Calculations on Ga at infinite dilution in L21 Co2FeGe with r2SCAN (remark: it replaces Ge; with a chemical potential of -0.39 eV for the replaced atom) yield an enthalpy of solution from the pure element of -0.82 eV.